Compound	Symmetry	System	Functional	Conduction band minimum below the vacuum level [eV]
ZrNF	P21/c	(001) surface, 7.9 Å film	HSE06@PBE	1.23